{"compound": "AgRbH₂", "space_group": "I4̄2d, #122", "method": "DFT (r2SCAN)", "hydrogen electric field gradient (V_zz) [×10²¹ V/m²]": 0.70, "η_Q(H)": 0.17, "H NQCC (absolute value) [MHz]": 0.048, "highest H NQR frequency [MHz]": 0.038}
{"compound": "TlIn2GaCl6", "space_group": "R3", "method": "r2SCAN+rVV10 shifted to the HSE06 gap", "n(E ⊥ c) at 589 nm": 2.16, "c-axis refractive index at 589 nm": 2.12}